DFT results

compound	symmetry	case	functional	result
Ta2O5 (tantalum pentoxide)	Pmmn, orthorhombic	(010) surface, d_slab = 13.0 Å	PBEsol	ionization potential (IP) 5.6 eV
CaF2-type cobalt disilicide	-	(111) surface, d_slab = 15.5 Å	PBE	average nearest-neighbor distance 2.313 Å; separation of the film's two opposite outermost atomic planes 13.75 Å; min. internuclear distance 2.292 Å
FeRh (iron rhodium)	-	(110)-cut slab, thickness ≈ 8 Å, Ti substituted for the outermost Fe	r²SCAN	calculated electronic band gap 0.0 eV
SSeTi	P6_3mc, hexagonal	free-standing 2D crystal, 2-layer-thick film	PBE+D3(BJ)	cleavage energy Ecl 0.5 J/m²